{"compound": "MnNb3Se6", "space_group": "#182", "method": "r²SCAN", "average DOS within approximately ±0.4 eV of the Fermi level [states/eV per atom]": 0.380, "max. atomic spin moment ms [Bohr magnetons]": 4.322}